Calculated properties

Calculations on LuNiAs [F-43m, cubic] with DFT-r2SCAN yield a heat of formation of -1.0 eV per atom.

Experiment gives SrTiO3 (Pm-3m) a density of 5.1 g/cm³. With DFT-r2SCAN, we obtain for SrTiO3 (strontium titanate) [R3c, rhombohedral] a D_calc of 5.10 g/cm³ and an atomization energy per atom of 6.45 eV per atom.

Calculations on the (10-11) surface of Ta2Ni3Si [P63/mmc] with DFT-r2SCAN yield a surface energy γ of 2.8 J/m².

With DFT-r2SCAN, we obtain for MgGeTeO6 [P312, trigonal] a bulk modulus of 138 GPa.

With DFT-r2SCAN, we obtain for Zn3GaAl4 [P3m1, trigonal] a net magnetization of 0.0 μB/atom.

With DFT-r2SCAN, we obtain for Zr5NbN6 [C2/m, monoclinic] an average volume per atom of 12 A^3/atom.

Calculations on Ca4TlSn3 [P4/mmm, tetragonal] with DFT-r2SCAN yield a hyperbolic bandwidth of 0.00 eV, a chroma C* of 23, a CIELAB lightness of 84, an a* (CIE 1976 L*a*b*) of 1, a CIE 1976 colour parameter b* of 23 and a smallest principal value of ħω_p of 5.61 eV.

With BEEF-vdW, we obtain for AlTiTaO6 [P4_2nm, tetragonal] a D_calc of 6.11 g/cm³.